Simulation summary

crystal; space group; functional; product of resistivity and electron mean free path along the least favourable axis [×10⁻¹⁶ Ω m²]
MgTiIn2; P4/mmm; r²SCAN; 24.0
MgTaPt2; Pmm2; r²SCAN; 12.3